{"formula": "Ag₅PS₄Cl₂", "sg": "Amm2", "xc": "r2SCAN", "average on-site force constant of Ag [N/m]": 43, "average on-site force constant of P [N/m]": 318, "average on-site force constant of S [N/m]": 144, "average on-site force constant of Cl [N/m]": 55}
{"formula": "W2OF8", "sg": "P1", "xc": "r2SCAN+U+rVV10", "average on-site force constant of W [N/m]": 756, "average on-site force constant of O [N/m]": 298, "average on-site force constant of F [N/m]": 176}
{"formula": "α-B2O3", "sg": "P3121", "xc": "r2SCAN", "average on-site force constant of B [N/m]": 652, "average on-site force constant of O [N/m]": 490}
{"formula": "SrMgGe₂O₆", "sg": "C2/c", "xc": "r2SCAN", "average on-site force constant of Sr [N/m]": 129, "average on-site force constant of Mg [N/m]": 154, "average on-site force constant of Ge [N/m]": 583, "average on-site force constant of O [N/m]": 257}
{"formula": "ordered W₀.₂₅Mo₀.₇₅TeS", "sg": "P6̄m2", "xc": "r2SCAN+rVV10", "average on-site force constant of W [N/m]": 347, "average on-site force constant of Mo [N/m]": 303, "average on-site force constant of Te [N/m]": 181, "average on-site force constant of S [N/m]": 185}
{"formula": "CsNdTe2", "sg": "R-3m", "xc": "r2SCAN+rVV10", "average on-site force constant of Cs [N/m]": 28, "average on-site force constant of Nd [N/m]": 90, "average on-site force constant of Te [N/m]": 68}
{"formula": "Li3P7", "sg": "P212121", "xc": "r2SCAN", "average on-site force constant of Li [N/m]": 31, "average on-site force constant of P [N/m]": 188}
{"formula": "In₅As₃S₃", "sg": "Pmm2", "xc": "r2SCAN+rVV10", "average on-site force constant of In [N/m]": 144, "average on-site force constant of As [N/m]": 164, "average on-site force constant of S [N/m]": 114}
{"formula": "MnPdGe", "sg": "P6̄2m", "xc": "r2SCAN", "average on-site force constant of Mn [N/m]": 71, "average on-site force constant of Pd [N/m]": 115, "average on-site force constant of Ge [N/m]": 148}
{"formula": "CaInF₃", "sg": "R3m", "xc": "r2SCAN", "average on-site force constant of Ca [N/m]": 144, "average on-site force constant of In [N/m]": 64, "average on-site force constant of F [N/m]": 68}
{"formula": "La₂OSeF₂", "sg": "P6₃/m", "xc": "r2SCAN", "average on-site force constant of La [N/m]": 175, "average on-site force constant of O [N/m]": 126, "average on-site force constant of Se [N/m]": 84, "average on-site force constant of F [N/m]": 79}
{"formula": "SrCaZnN2", "sg": "I4mm", "xc": "r2SCAN", "average on-site force constant of Sr [N/m]": 128, "average on-site force constant of Ca [N/m]": 87, "average on-site force constant of Zn [N/m]": 231, "average on-site force constant of N [N/m]": 164}
{"formula": "Cs4Zn3F10", "sg": "Cmce", "xc": "r2SCAN", "average on-site force constant of Cs [N/m]": 39, "average on-site force constant of Zn [N/m]": 178, "average on-site force constant of F [N/m]": 78}
{"formula": "Rb2AgSb", "sg": "Cmcm", "xc": "r2SCAN+rVV10", "average on-site force constant of Rb [N/m]": 24, "average on-site force constant of Ag [N/m]": 59, "average on-site force constant of Sb [N/m]": 83}
{"formula": "sodium bromate (NaBrO₃)", "sg": "P2₁3", "xc": "r2SCAN", "average on-site force constant of Na [N/m]": 43, "average on-site force constant of Br [N/m]": 659, "average on-site force constant of O [N/m]": 218}
{"formula": "RbVF₄·2H₂O", "sg": "C2/c", "xc": "r2SCAN+U", "average on-site force constant of Rb [N/m]": 32, "average on-site force constant of V [N/m]": 412, "average on-site force constant of O [N/m]": 563, "average on-site force constant of H [N/m]": 245, "average on-site force constant of F [N/m]": 109}
{"formula": "Hf₃B₄", "sg": "Immm", "xc": "r2SCAN", "average on-site force constant of Hf [N/m]": 278, "average on-site force constant of B [N/m]": 211}
{"formula": "LiMoO₂", "sg": "R3̄m", "xc": "r2SCAN+U", "average on-site force constant of Li [N/m]": 39, "average on-site force constant of Mo [N/m]": 362, "average on-site force constant of O [N/m]": 188}
{"formula": "CaNi₂O₄", "sg": "P2/c", "xc": "r2SCAN+U", "average on-site force constant of Ca [N/m]": 132, "average on-site force constant of Ni [N/m]": 399, "average on-site force constant of O [N/m]": 206}
{"formula": "Cu₂RhF₆", "sg": "Pnnm", "xc": "r2SCAN", "average on-site force constant of Cu [N/m]": 132, "average on-site force constant of Rh [N/m]": 532, "average on-site force constant of F [N/m]": 115}
{"formula": "TiGe2", "sg": "P6222", "xc": "r2SCAN", "average on-site force constant of Ti [N/m]": 157, "average on-site force constant of Ge [N/m]": 113}
{"formula": "eta-Nb₃Cr₃C", "xc": "r2SCAN", "average on-site force constant of Nb [N/m]": 240, "average on-site force constant of Cr [N/m]": 181, "average on-site force constant of C [N/m]": 270}
{"formula": "ZnBeS₂", "sg": "I4̄2d", "xc": "r2SCAN", "average on-site force constant of Zn [N/m]": 121, "average on-site force constant of Be [N/m]": 133, "average on-site force constant of S [N/m]": 177}
{"formula": "chalcopyrite cadmium germanium phosphide", "sg": "I4̄2d", "xc": "r2SCAN", "average on-site force constant of Cd [N/m]": 97, "average on-site force constant of Ge [N/m]": 204, "average on-site force constant of P [N/m]": 176}